DFT results

According to PET-OMat-S (machine-learned potential), neutral antisite tungsten on the selenium sublattice (W_Se) (next to 1 Mo and 2 W) in a sheet of WMo2S2Se4 (27-atom simulation cell, with respect to the elemental phases) has a formation energy of 5.51 eV.
According to r2SCAN meta-GGA, a sheet of MgCl2 has a lattice parameter along the a axis of 3.608 angstrom, a b-axis length of 6.234 angstrom, an average nearest-neighbor distance ⟨dNN⟩ of 2.447 angstrom, a thickness between the outermost atoms of 3.532 angstrom and an average distance between Cl and its 2 nearest neighbours of 2.492 angstrom.
At the DFT-LDA level, the (100) surface of PtNiAl2 (Pmn21) (4.1 Å film) (remark: doubtful: it includes the strain energy of another functional's geometry) shows a surface energy of 2.06 J/m^2.
At the HSE06@PBE level, Sb2SSeI2 (P21/m) shows a theoretical largest eigenvalue gap in the neighborhood of the Fermi level of 2.008 eV and a theoretical ε(lowest unoccupied) − ε(highest occupied) of 2.008 eV.